First-principles data

HSE06@PBE predicts that orthorhombic Ge2 Si3 Sn1 (010) in Imm2 (6.0 Å film with H-terminated surfaces) has a valence band maximum below the vacuum level of 4.9 eV. r²SCAN+rVV10 predicts that tetragonal Cd1 Sn1 Te4 Tl2 (100) in I-42m (13.0 Å thick film) has a valence band maximum below the vacuum level of 5.6 eV. r²SCAN+rVV10 predicts that a sheet of AgP2BiSe6 in R-3 (3 layers) (remark: doubtful) has a valence band maximum below the vacuum level of 5.8 eV. PBE+D3 gives an isolated sheet of monoclinic Ga1 In3 Se4 in Pm (2-layer stack) (remark: doubtful) a valence band maximum below the vacuum level of 5.5 eV. HSE06@PBE predicts that the (111) surface of antifluorite Rb2S in Fm-3m (18.1 Å film) has a valence band maximum below the vacuum level of 3.6 eV. rSCAN gives the (010) surface of Si3Ge in Imm2 (19.3 Å film, hydrogen-capped) a valence band maximum below the vacuum level of 4.6 eV. DFT-HSE06 predicts that the (11-20) surface of HgCd2S2Se in P3m1 (6.4 Å film) has a valence band maximum below the vacuum level of 6.3 eV. DFT-HSE06 predicts that orthorhombic Ca₂Ge (010) (9.6 Å thick film) has a valence band maximum below the vacuum level of 3.0 eV. DFT-PBEsol predicts that monoclinic As1 P1 S4 Sb4 (010) in Cm (3.9 Å thick film) has a valence band maximum below the vacuum level of 5.3 eV. DFT-PBEsol predicts that rhombohedral Al2 C1 S1 (11-20) in R3m (10.4 Å thick film) has a valence band maximum below the vacuum level of 4.8 eV. HSE06@PBE gives trigonal Cd1 Mg1 Se2 (11-20) in P3m1 (4.3 Å thick film) a valence band maximum below the vacuum level of 6.7 eV. DFT-PBEsol gives monoclinic Al1 Ga2 In2 P5 (010) in Cm (5.9 Å thick film) a valence band maximum below the vacuum level of 5.4 eV. DFT-HSE06 predicts that the (010) surface of Ga2AlAs2Sb in Cm (6.3 Å film) has a valence band maximum below the vacuum level of 5.4 eV. PBE+D3 predicts that the (100) surface of CuGaS2 in Pmn21 (5.7 Å film) has a valence band maximum below the vacuum level of 5.3 eV. DFT-PBEsol predicts that tetragonal Bi2 O2 S1 (101) in I4/mmm (10.9 Å thick film) has a valence band maximum below the vacuum level of 4.8 eV. PW91 gives ferroelectric orthorhombic HfO₂ (100) (5.3 Å thick film) a valence band maximum below the vacuum level of 7.1 eV. PBE+D3(BJ) gives an isolated sheet of Janus SnSSe (number of layers: 1) (remark: doubtful) a valence band maximum below the vacuum level of 6.0 eV. PBE+D3 gives alpha-CdSO₄ (100) in Pmn2₁ (13.0 Å thick film) a valence band maximum below the vacuum level of 7.6 eV. DFT-PBE predicts that zinc-blende GaN (110) in F-43m (9.7 Å thick film) has a valence band maximum below the vacuum level of 5.7 eV. In the lab, GaN (P63mc) shows an ionisation energy of 7.5 eV (p-type; sum of electron affinity and band gap). DFT-PBEsol predicts that rhombohedral Ge2 Pb1 Si1 (11-20) in R3m (4.2 Å thick film) has a valence band maximum below the vacuum level of 4.7 eV. PBE+D3(BJ) predicts that an isolated sheet of monoclinic Mo1 S4 W1 in C2/m (number of layers: 1) has a valence band maximum below the vacuum level of 5.8 eV. PBE+D4 gives an isolated sheet of trigonal In2 S1 Se1 in P3m1 (4-layer stack) (remark: doubtful) a valence band maximum below the vacuum level of 5.5 eV. DFT-HSE06 gives an isolated sheet of orthorhombic B1 N1 in Fmm2 (2-layer stack) a valence band maximum below the vacuum level of 6.6 eV. DFT-r2SCAN predicts that an isolated sheet of trigonal Ga1 In1 Se1 Te1 in P3m1 (3-layer stack) (remark: doubtful) has a valence band maximum below the vacuum level of 5.6 eV.